First-principles data

We ran DFT-r2SCAN on Ga3Ir4Sr2Ge in P-4m2 and found that its average partial charge on strontium by Bader partitioning is 1.42 e, its average partial charge on iridium by Bader partitioning is -1.16 e, its average partial charge on gallium by Bader partitioning is 0.49 e and its average partial charge on germanium by Bader partitioning is 0.34 e.
We ran DFT-r2SCAN on SbOF3 in P2_1/c and found that its E_g (r2SCAN, no SOC) is 3.06 eV.